Simulation summary

According to r²SCAN, Pd4GeSi [C2/m] has a DOS near E<sub>F</sub> (about ±0.2 eV) of 0.454 states/eV per atom.

According to r2SCAN+SOC, Lu3Sc5Se [P-62m] (on the lattice of Lu3Sc5Te) has a DOS near E<sub>F</sub> (about ±0.2 eV) of 1.097 states/eV per atom.

At the GGA-PBEsol level, Sn<sub>4</sub>In<sub>2</sub>CuAu [P-3m1, #164] (-2.4% biaxial strain parallel to (10-10)) shows a DOS near E<sub>F</sub> (about ±0.2 eV) of 0.361 states/eV per atom, a total energy per atom referenced to zero strain of 5.788 meV atom⁻¹ and a direction-averaged in-plane stress σ<sub>ip</sub> (positive for tension) of -1.564 GPa.

At the GGA-PBE level, a 2D sheet of WTe<sub>2</sub> (uniaxial ΔL/L<sub>0</sub> = +2% along the in-plane direction orthogonal to a shortest lattice vector) shows a DOS near E<sub>F</sub> (about ±0.2 eV) of 0.201 states/eV per atom.

According to DFT-LDA, WC-type CrC has a DOS near E<sub>F</sub> (about ±0.2 eV) of 0.303 states/eV per atom and a mean Fermi velocity ⟨v<sub>F</sub>⟩ of 3.880 10⁵ m/s.

At the GGA-PBE level, Ga<sub>2</sub>La [P6/mmm, #191] (+1% biaxial strain parallel to (0001)) shows a DOS near E<sub>F</sub> (about ±0.2 eV) of 0.535 states/eV per atom, a mean Fermi velocity ⟨v<sub>F</sub>⟩ of 4.683 10⁵ m/s, a total energy per atom referenced to zero strain of 2.230 meV atom⁻¹ and a direction-averaged in-plane stress σ<sub>ip</sub> (positive for tension) of 1.617 GPa.

According to DFT-LDA, In<sub>2</sub>Cu<sub>3</sub>Ag<sub>3</sub> [Pmm2, #25] has a DOS near E<sub>F</sub> (about ±0.2 eV) of 0.338 states/eV per atom.

At the GGA-PBE level, ordered Sn<sub>0.25</sub>Ge<sub>0.75</sub> [P6<sub>3</sub>mc, #186] (-3% [0001] uniaxial strain) shows a DOS near E<sub>F</sub> (about ±0.2 eV) of 0.064 states/eV per atom, a total energy per atom referenced to zero strain of 8.648 meV atom⁻¹ and a σ (uniaxial, tension positive) of -3.405 GPa.

According to GGA-PBE, YbMn2Sb2 [#164] (remark: doubtful) has a DOS near E<sub>F</sub> (about ±0.2 eV) of 0.888 states/eV per atom.

According to GGA-PBE, PbLi<sub>2</sub>NP [P4/mmm, #123] has a DOS near E<sub>F</sub> (about ±0.2 eV) of 0.522 states/eV per atom, an arithmetic mean of the Voigt and Reuss shear moduli of 34.70 GPa, a VRH-averaged elastic modulus E of 88.22 GPa, a C11 of 125.7 GPa, a C12 of 40.79 GPa and a C13 of 28.49 GPa.

At the rev-vdW-DF2 level, Pb<sub>4</sub>C<sub>3</sub>Ge [Pmm2, #25] shows a DOS near E<sub>F</sub> (about ±0.2 eV) of 0.463 states/eV per atom.

At the revTPSS level, Ni<sub>3</sub>Pd<sub>3</sub>FeMn [P2/m, #10] shows a DOS near E<sub>F</sub> (about ±0.2 eV) of 0.635 states/eV per atom, an electron spin polarization in an energy window around E<sub>F</sub> of -47.89 % and a maximum local spin moment of 3.606 Bohr magnetons.